DFT results

r²SCAN molecular dynamics predicts that one impact of a neutral 25 eV Xe atom on clean (100) surface of silicon with buckled dimers in a p(2×2) arrangement (incident along the normal, on a line that passes 1.79 Å from Si at the top and 0.84 Å from Si 1.4 Å below the top, slab at 0 K, depths below the host's highest atom, negative above it) (remark: one trajectory, not a mean) has a substrate kinetic energy Ek at 64.5 fs of 4.36 eV, a substrate kinetic energy Ek at 70.3 fs of 5.84 eV, a substrate kinetic energy Ek at 223.3 fs of 5.32 eV, a substrate kinetic energy Ek at 433.3 fs of 5.38 eV, a substrate kinetic energy Ek at 601.3 fs of 4.87 eV and a substrate kinetic energy Ek at 787.3 fs of 4.16 eV. PBEsol (partly with r²SCAN force constants) + T-matrix and Boltzmann transport predicts that a Niᵢ center in 3C-CSi [F4̄3m] (charge +1, 1 unpaired electron, no free-carrier scattering, 1e20 defects/cm³) (remark: the same calculation in r2SCAN missed its lab check on dopants that give free carriers; the defect's scattering is probably a little low; leaves out scattering by the defect's spin or reorientation; sensitive to a small gap between the defect's levels) has a mean phonon relaxation rate due to defect scattering at 2 THz of 0.90 ns⁻¹, a mean phonon relaxation rate due to defect scattering at 3 THz of 100 ns⁻¹, a mean phonon relaxation rate due to defect scattering at 4 THz of 200 ns⁻¹, a mean phonon relaxation rate due to defect scattering at 6 THz of 58 ns⁻¹, a mean phonon relaxation rate due to defect scattering at 8 THz of 87 ns⁻¹ and a mean phonon relaxation rate due to defect scattering at 12 THz of 93 ns⁻¹. rev-vdW-DF2 gives the elementary step CH₃OH* → CH₂OH* + H* on O-covered Ir(111) with 9.7 preadsorbed O atoms per nm² (1.03 nm² cell) (remark: the barrier may be too high, as the path starts above the reactants' lowest state; the layer rearranges into a higher form than its reference, and a lower one may exist; the search may have missed a lower arrangement of the layer) a dTS(C-H), breaking bond of 1.75 Å, a transition-state imaginary-mode wavenumber with immobile slab atoms, sign dropped of 648 cm-1, a transition-state net Bader charge of the adsorbate of 0.29 e and a ΔZPE‡ (forward) of -0.16 eV. B2GP-PLYP-D3(BJ)//ωB97X-D3(BJ) predicts that gaseous MnCp(C2H4)(CO)2 (name: dicarbonyl(cyclopentadienyl)(ethylene)manganese) (remark: not checked against measurements; spin-contaminated; an electronic state is unsure) has a negative-ion vertical detachment energy (ion made up of loosely held fragments) of 1.71 eV. rev-vdW-DF2 gives Al(CH3)2Cl adsorbed on Al-terminated Al3Ta(110) precovered with 17.2 Al per nm² (1.4 nm² cell) a net Bader charge of the adsorbate of -0.26 e, a change in surface work function after adsorption of 0.10 eV and a maximum harmonic vibrational wavenumber of the adsorbate of 3000 cm-1. DD-PBE0 gives fluorine substituting for oxygen in amorphous gallium zinc oxide with Ga:Zn = 2:1 (mean over sites) (remark: a learned potential made the glass; not checked against measurements) a charge-state transition level (1+/1−) under the CBM of 0.25 eV. LDA predicts that layered hexagonal GaN alloyed with Mg and Ge (8.33% and 8.33% of the cation sublattice, respectively), flat layers imposed (stress-free, one quasi-random Ga40Mg4Ge4N48 cell) (remark: not checked against measurements) has a cell parameter a of 3.300 Å and a c-axis lattice parameter of 4.600 Å. rev-vdW-DF2 gives the surface step Al(C₂H₅)₃* + ZrF₄* → Al(C₂H₅)₃F* + ZrF₃* at the Al-terminated (110) facet of D0_23-type ZrAl₃ (remark: this method missed its lab check; the barrier may be too low, as DFT didn't follow the whole path) a ΔE‡ from the separately adsorbed reactants of 1.57 eV. r2SCAN predicts that Ni at the Ru(0001)/Ta-terminated WC-type TaN(0001) coincidence interface (most stable site, one solute atom per 1.01 nm², matched at 16:13 surface cells, rotated by 13.9°, TaN strained by 2.2% and 2.2%) (remark: an idealized interface, with no sites tried inside the TaN) has a r_min(Ni–Ta) measured from the solute of 2.45 Å, a r_min(Ni–Ru) measured from the solute of 2.50 Å, a q_Bader of the Ni solute of -0.23 e, a m_Hirshfeld of the Ni solute of 0.00 μ_B and a Voronoi cell volume of the Ni solute of 13.2 Å³. HSE06 gives Y on Hf's site next to a vacancy of O in HfO2 [Pca21] (charge 0, spin 1/2, on the O site with 3 Hf at a mean 2.10 Å, about C1 symmetry, nucleus: Hf with 6 O at 2.03 to 2.20 Å, with the most spin) (remark: hardly checked against measurements for such a metal; the electron may be partly the host's own; the orbital term is left out, and may be large; the isotropic part lacks core polarization) a smallest-magnitude principal value of the ¹⁷⁷Hf hyperfine tensor of 130 MHz, a ¹⁷⁷Hf A-tensor eigenvalue of intermediate magnitude of 132 MHz and a hafnium-177 hyperfine interaction tensor eigenvalue farthest from zero of 163 MHz. r2SCAN gives an extra Ag atom in organosilicate glass (SiCOH) with one methyl group to each Si (charge +2, mean over cells' lowest sites) (remark: this method missed its lab check; the glass is a bond-switching model) a nearest-neighbor distance of Ag of 2.21 Å. HSE06 predicts that Liᵢ–Ga(Si) in low quartz (O₂Si) (charge +1, spin 1/2, about C1 symmetry, nucleus: Ga with 4 O at 1.74 to 1.93 Å and 1 Li at 2.63 Å, part of the defect, 1.93 Å from the atom with the most spin) (remark: HSE06, which gave the structure, may spread the hole too far; the isotropic part lacks core polarization) has an isotropic hf interaction constant a of ⁶⁹Ga of -60.3 MHz and a dipolar hyperfine coupling T(⁶⁹Ga) (A∥ = A_iso + 2T) of -1.25 MHz. B3LYP-D4/C-PCM gives Si(SiH₃)₃-SiH₃ + HF₂⁻ + NH₄⁺ (aqueous Si–Si cleavage, Si cluster model) (3 further explicit waters, etchant at 1 mol/L, its parts already together, direct path with no adduct) (remark: this method missed its lab check) an increase in Gibbs energy at 25 °C across the pair of points setting the barrier in ωB97M-V of 162.6 kJ/mol. DD-r²SCAN + one-dimensional multiphonon theory with HSE06 coupling predicts that Mn on Ti's site in tetragonal SrTiO3 [I4/mcm] (net spin 4 μB at charge -1 and 5 μB at charge -2) (remark: depends on the cell's size; may include a distortion of the host itself; from an extrapolated curve; other routes probably dominate; such values missed their lab check badly, and real capture can be far faster) has a σp(T = 300 K) for direct multiphonon capture of a hole at a defect of charge -2 of 3.7e-21 cm². r²SCAN+rVV10//rev-vdW-DF2 predicts that the reaction Ti(CH3)Cp2* → Ti(CH3)(Cp)* + (Cp)* on Si/Ti-terminated Ti5Si3(0001) (remark: the same calculation in rev-vdW-DF2 missed its lab check; run without spin, with rev-vdW-DF2's change with spin added; the program warned about an electronic state; an adsorbate's ring lies on the surface, and has nearly left its metal; an earlier saddle may be higher) has an Ea from the adsorbed reactant of 0.71 eV. ωB97M-V//r²SCAN+rVV10 gives the reaction Zr(acnac)2* + F* + Hacnac(g) → Zr(acnac)3* + HF(g) (acnac = 4-iminopent-2-en-2-olate) at the added Zr atom (originally bonded to 6 F) on β-ZrF₄(100) + 1 ZrF₄ unit (1.54 nm² cell) (remark: not checked against measurements; a state may be metastable) a reaction energy for uptake of the ligand of 0.19 eV.